{"formula": "ZnSnB2O6", "sg": "R-3", "xc": "AFQMC on cohesion (against r2SCAN)", "AFQMC correction to the cohesive energy [eV per atom]": -0.02}